First-principles data

Within BEEF-vdW against the same mixture relaxed again, Mg3PtAl3Ge2 in No. 189 (compare: mixture) is found to have a BEEF-vdW energy relative to the mixture of competing phases of -18 meV per atom.
Within r2SCAN, a (20-21) slab of HfZr3 in No. 194 (remark: on (20−21), O next to Zr, H to Hf and Zr) is found to have an E_ads(dissociated H2O, adjacent fragments, r2SCAN) of -3.32 eV.